First-principles data

Calculations on Na6MnCl8 (Fm-3m) with r²SCAN+rVV10 yield a net magnetization of 0.3 μB per atom.
Calculations on ilmenite-type LiAsO3 with B3LYP yield a computed E_gap of 5.4 eV.